First-principles data

[DFT (PBEsol)] PbSn2Zn2Te5 (space group I4mm, #107): DOS within ~0.2 eV of EF = 0.242 states/eV per atom
[DFT (PBEsol)] RbCrSe2 (space group C2/c, #15): highest spin magnetic moment among all atomic sites = 1.564 μB
[DFT (PBEsol)] SmAsO4 (space group I41/a), +1.6% biaxial strain in the (001) plane, other dimensions held: highest spin magnetic moment among all atomic sites = 4.988 μB, E_strained − E_unstrained = 6.296 meV/atom, average in-plane stress (σxx + σyy)/2 (tensile > 0) = 4.953 GPa
[DD-RSH-CAM] Sr2SeI2 (space group R-3m, #166), same cell size and shape as Sr2TeI2: calculated minimum direct band gap = 5.230 eV